| crystal | symmetry | case | functional | remark | surface energy [J/m2] |
|---|---|---|---|---|---|
| In2Te | Cmcm | (100) surface, 4.3 Å film | LDA | doubtful: it includes the strain energy of another functional's geometry | 0.41 |
| CsIF6(11-20) | R-3 | t_film = 8.1 Å | HISS | doubtful: it includes the strain energy of another functional's geometry | -0.11 |
| MgMnAu2(110) | Fm-3m | t_film = 6.8 Å | HSE | doubtful: it includes the strain energy of another functional's geometry | 0.94 |
| HfTaC2 | P4/nmm | (110) surface, 9.0 Å film | MACE-MPA-0 (machine-learned potential) | - | 1.94 |